Computed values

HSE06 on r²SCAN geometries run on amorphous In-Ga-Zn oxide (In:Ga:Zn = 3:1:2), O atom (bonded to 3 In and 1 Zn; 2.91 Å from the defect) at an O vacancy (charge 0; the missing O was bonded to 1 In, 1 Ga and 2 Zn; nearest metals Ga at 1.7 Å, In at 1.9 Å, Zn at 2.4 Å, Zn at 2.9 Å and Zn at 2.9 Å) (remark: such values missed their lab check; a learned potential made the glass; includes a lasting rearrangement of the glass) finished: C_Q (e²qQ/h) of ¹⁷O = 2.72 MHz
r²SCAN+rVV10 run on substrate-free Hf₀.₅Zr₀.₅O₂ film with a thickness of 6 cation layers, cut parallel to the (001) plane of the polar Pca21 crystal, polarization along c, alternating Hf and Zr planes, 1 F⁻ adsorbed on the positive surface and as many O replaced by F on the negative surface per 26 Å² cell (remark: not checked against measurements) finished: eff. coordination no., cation layer 1 from the positive-polarization side = 5.3, eff. coordination no., cation layer 2 from the positive-polarization side = 6.9, eff. coordination no., cation layer 3 from the positive-polarization side = 6.8, eff. coordination no., cation layer 4 from the positive-polarization side = 6.8, eff. coordination no., cation layer 5 from the positive-polarization side = 6.7, eff. coordination no., cation layer 6 from the positive-polarization side = 5.8
r²SCAN+rVV10 run on polar orthorhombic Hf₀.₅Zr₀.₅O₂(111) thin film (space group Pca2_1) with rhodium (111) top and bottom electrodes shorted together, 6 cation planes thick, ordered alloy, fcc Rh strained to fit the film, abrupt single-domain model, polarization counted from cubic fluorite, polarized from bottom to top, with one O vacancy just under cation plane 2 from the bottom (by its place in the cubic fluorite), on a site that is fourfold in the bulk, one per 45 Å², neutral cell (remark: not checked against measurements; the defect is spread over several sites) finished: distance from the vacancy to the nearest Zr atom after relaxation = 2.33 Å, distance from the vacancy to the nearest O atom after relaxation = 1.85 Å, distance from the vacancy to the nearest Hf atom after relaxation = 2.11 Å
DFT-PBEsol run on bcc Mo Σ3(111)[11̄0] symmetric tilt grain boundary with interstitial B, boundary area 0.17 nm² per boron atom, laterally clamped tension normal to the boundary at 0 K, bicrystal with 30 sites, least width 4.5 Å, boundary spacing 14 Å, clean bicrystal length as gauge length, tension counted positive (remark: not fully relaxed) finished: normal stress σ at a strain of 18.75% = 23.9 GPa, normal stress σ at a strain of 19.5% = 21.8 GPa, normal stress σ at a strain of 21% = 23.1 GPa
r²SCAN+rVV10 run on pyridine adsorbed on bare amorphous InGaZnO4, associative (non-dissociative) adsorption at 0.86 nm⁻² (remark: not checked against measurements; one small patch, and a learned potential made the glass) finished: E_ads (negative for stable adsorption) = -1.91 eV
PBE0-D3(BJ) run on gas-phase reaction CF4 → CF3 + F finished: d(C-F) to the leaving ligand in the reactant = 1.318 Å, Σ(Wiberg-Mayer bond orders) to the leaving ligand = 0.92, relaxed force constant of the breaking bond = 609 N/m, atoms-in-molecules (AIM) charge on the leaving ligand in the reactant = -0.65 e, electronic bond dissociation energy without fragment relaxation = 537 kJ/mol
ωB97M-V//ωB97X-D3(BJ) run on WBr₅ + Si₂H₆ → WHBr₄ + SiH₃SiH₂Br (gas-phase ligand exchange) (remark: not checked against measurements; strong spin-orbit coupling is left out) finished: enthalpy barrier at 298 K with respect to the free reactants on the doublet potential energy surface = 42.5 kJ/mol
r²SCAN+rVV10 run on single W atom adsorbed on unsupported monolayer h-BN with an O-substituted B vacancy (3 rim sites occupied by O) (remark: not checked against measurements; the top is a crossing of two electronic states; a trap on the path costs more to leave; assumes that the spin changes freely) finished: trans-sheet penetration energy barrier measured from the as-landed position = 2.22 eV
HSE06 on r²SCAN geometries run on non-crystalline In-Ga oxide of metal composition In:Ga = 1:1, Ga atom (bonded to 5 O at 1.86 to 2.00 Å), quenched sample no. 2, free of defects (remark: such values missed their lab check; a learned potential made the glass) finished: NQCC C_Q for Ga-71 = 19.9 MHz
r²SCAN+rVV10 on rescaled r²SCAN geometries run on Ag (space group Fm-3m), O trapped at a vacancy, vacancies in equilibrium, under 1 bar each of H2O and H2, if no compound forms (remark: not checked against measurements) finished: log10 of the equilibrium concentration of dissolved O in atoms per host atom at 100 °C = -37.2, log10 of the equilibrium concentration of dissolved O in atoms per host atom at 400 °C = -20.8, log10 of the equilibrium concentration of dissolved O in atoms per host atom at 800 °C = -13.0
ωB97M-V//ωB97X-D3(BJ) run on gaseous Ru(CO)3(NCMe), name: (acetonitrile)tricarbonylruthenium finished: Ru 4d AO contribution to the ionized MO (vertical ionization) = 77 %, Ru 5s AO contribution to the ionized MO (vertical ionization) = 9 %, C 2p AO contribution to the ionized MO (vertical ionization) = 6 %, O 2p AO contribution to the ionized MO (vertical ionization) = 6 %, rms radius of the hole orbital for vertical ionization = 1.4 Å
ωB97M-V//r²SCAN+rVV10 run on amorphous HfO₂ with 6.7 OH/nm², reaction SiMe3(NMe2) → SiMe3* + NMe2* (with further changes of bonds; SiMe3(NMe2) = (dimethylamino)trimethylsilane), in-plane cell area 1.19 nm² (remark: r2SCAN+rVV10 missed its lab check on barriers; one patch of a glass that a learned potential made) finished: activation energy Ea referenced to the adsorbed state = 1.47 eV, ΔETS (vs. separated reactants) = 0.15 eV